Computed values

| Compound | Symmetry | Functional | Result |
|---|---|---|---|
| (011) InSe3 surface | P1, No. 1 | r2SCAN+rVV10 | surface energy 0.18 J/m² |
| chalcopyrite LiGaTe2 | I-42d | r2SCAN's bands fitted to HSE06's (with spin-orbit coupling) | band gap of the bands used, in HSE06 with spin-orbit coupling 2.23 eV |
| wurtzite-derived MgGeN2 | - | Boltzmann equation in r2SCAN | share of the lattice thermal conductivity that is tunnelling between modes at 300 K by the Boltzmann equation in r2SCAN 0.00 %; ratio of the best direction's lattice thermal conductivity to the worst's at 300 K by the Boltzmann equation in r2SCAN 1.08; lattice thermal conductivity in its worst direction at 300 K by the Boltzmann equation in r2SCAN 62.58 W/(m K); mean width of the phonons, as a share of their frequency, at 300 K by the Boltzmann equation in r2SCAN 0.40 %; mean lattice thermal conductivity at 300 K by the Boltzmann equation in r2SCAN 65.40 W/(m K) |
| (110) β-Mn-type W3Al2C surface | - | r2SCAN | surface energy 2.17 J/m² |
| Cs2Zr(BO3)2 | R-3m, No. 166 | r2SCAN | lattice thermal conductivity along a at 300 K by the Boltzmann equation in r2SCAN 3.09 W/(m K); lattice thermal conductivity along b at 300 K by the Boltzmann equation in r2SCAN 3.09 W/(m K); lattice thermal conductivity along c at 300 K by the Boltzmann equation in r2SCAN 1.03 W/(m K); free path beyond which half of the heat is carried at 300 K by the Boltzmann equation in r2SCAN 5.5 nm; mean lattice thermal conductivity with one isotope of each element at 300 K by the Boltzmann equation in r2SCAN 2.41 W/(m K); share of the heat-carrying phonons' scattering that is by four-phonon collisions at 300 K by the Boltzmann equation in r2SCAN 25.0 % |
| Zn2InPN4 | Pmn21 | r2SCAN | hydrostatic piezoelectric coefficient 0.5 pC/N; least principal strain coefficient in a field along the polar axis -2.45 pC/N; largest piezoelectric shear coefficient 6.6 pC/N; largest coupling of a shear thickness vibration 3.9 % |
| Zr3Al2O | P4_132, No. 213 | r2SCAN | shear modulus 92 GPa; Young's modulus 227 GPa |
| Sc2NiS | R-3m, No. 166 | r2SCAN | largest atomic moment 0.15 μB; magnetisation 0.00 T; size of the spin polarisation at Fermi level 0.00 %; lead of parallel spins over the best other order -5 meV per magnetic atom |